YCuO3 (space group Pbcm), S substituting for O (next to 2 Cu), 1 in 24 | optB88-vdW | calculated maximum bandgap in the neighbourhood of the Fermi energy: 0.879 eV | calculated HOMO-LUMO energy gap ΔEHL: 0.879 eV
ilmenite-type magnesium metasilicate, ruthenium atom occupying a silicon lattice site (Ru_Si), 1 of 14 replaced | DD-r2SCANH (remark: doubtful) | calculated maximum bandgap in the neighbourhood of the Fermi energy: 4.703 eV; vs observed: undoped MgSiO3 (enstatite, Pbca): band gap = 8.8 eV (300 K, normal-incidence specular reflectance)